Compound	Symmetry	Case	Method	Mean density of states in a window of roughly ±0.2 eV centred on EF [states/eV per atom]
Zn2Rh2Sr(100) surface	I4/mmm, #139	slab thickness = 4.3 Å	r²SCAN+D3(BJ)-ATM	0.616
Zn2Pd6B	-	thin film exposing the (111) face, film thickness ~9 Å, plane indexed on the ordered lattice, Rh replacing the outermost Pd atoms	HSE12s	0.502